Hg4AuAg3S4 in P-1, triclinic | r²SCAN | bulk modulus 28 GPa
Sn4HfS6Se4 in P3m1, trigonal, V_Se[0] (site 3 of 4), calculated in a cell of 45 atoms | r2SCAN+D3(BJ) | mean outward shift of the defect site's first shell of neighbours 0.043 Å | largest shift of a host atom 0.583 Å
La2Zn4Al3Si in C222 | AM05 | density of states within about 0.4 eV of the Fermi level 0.287 states/eV per atom
In3Ti4Hf2 in C2/m, monoclinic | HSE06 | density of states within about 0.2 eV of the Fermi level 0.498 states/eV per atom
RuZrSb in F-43m, cubic | LDA (VWN) | density of states within about 0.4 eV of the Fermi level 1.119 states/eV per atom
Hf5ZrTi2N4 in P1, B substituting for N (next to 3 Hf, 2 Ti and 1 Zr), 1 in 12 | r²SCAN | substitution energy 2.59 eV
Ni3Co in Imm2, orthorhombic, (100) face, thickness t = 6.1 Å | GGA-PBEsol | density of states within about 0.2 eV of the Fermi level 1.431 states/eV per atom | spin polarisation near the Fermi level -76.55 % | largest spin moment on one atom 1.978 μB
Ge2SbSe3 in P-1, triclinic, Sb_i[0], calculated in a cell of 36 atoms | HSE06 | density of states within about 0.4 eV of the Fermi level 0.124 states/eV per atom
GaCuPd2Sc4 in R-3m, rhombohedral, Cu_Ga[0], supercell size: 32 atoms, reference: pure elements | GGA-PBEsol | defect formation energy 0.80 eV
Pb3MgS2Se2 in R3m, rhombohedral, (11-20) face, thickness t = 6.2 Å | GGA-PBEsol | mean distance to the nearest neighbour 2.645 Å | distance between the film's outermost nuclei 4.214 Å | shortest distance between two atoms 2.465 Å
Sc10FeRu in P-1 | GGA-PBEsol | longitudinal speed of sound in a polycrystal 5.327 km/s | transverse speed of sound in a polycrystal 2.968 km/s | elastic Debye temperature 356.8 K
Pa3As4 in I-43d, cubic, P_As, 1 in every 16 substituted | HSE06 (remark: doubtful: it includes the strain energy of another functional's geometry) | substitution energy -0.32 eV
GaAlRh2Li4 in P-4m2, tetragonal | LAK | volume 13.6 Å³/atom
Pd4Hf3Si4 in Immm, orthorhombic | GGA-PBEsol | energy of formation -0.91 eV/atom
AuCu2Sn in Amm2 | r²SCAN | energy of formation 0.03 eV/atom
Lu2Si2O7 in C2/m, La substituting for Lu, 1 in 6 | HSE06 | lattice constant a 6.846 Å | lattice constant b 8.932 Å | lattice constant c 4.724 Å | mean distance from the doped site to its 6 nearest neighbours 2.444 Å | change in volume per atom 1.906 %
VHfSi2O7 in C2, monoclinic, Se_O (site 1 of 4), 1 in every 21 substituted | r²SCAN | net spin moment of the cell 9 μB | largest spin moment on one atom 2.401 μB
Sn2Ba2S3O3 in Fmmm, orthorhombic | GGA-PBEsol | energy of formation -1.54 eV/atom
In2CoSc3 in P4/mmm, tetragonal, In_Co[0], supercell size: 24 atoms, reference: pure elements | GGA-PBEsol (remark: doubtful) | defect formation energy 0.68 eV
Fr2Se3 in Cmc21, orthorhombic | PET-MAD-S 1.6 (machine-learned potential) | volume 41.1 Å³/atom
ZnPb5S5Te in P1, triclinic, V_Pb[0] (next to 3 S), supercell size: 24 atoms, reference: pure elements | MS0 (remark: doubtful: it includes the strain energy of another functional's geometry) | defect formation energy 2.20 eV
gamma-lithium iron(III) oxide in I41/amd, tetragonal, (001) face, thickness t = 4.1 Å | LDA | net moment 1.05 μB/atom
Ga2Cu2Te3S in C2, monoclinic | r²SCAN | theoretical band gap 0.77 eV
α-lead(IV) oxide in Pbcn, orthorhombic, P_O, 1 in every 16 substituted | AM05 | theoretical gap between filled and empty levels 0.000 eV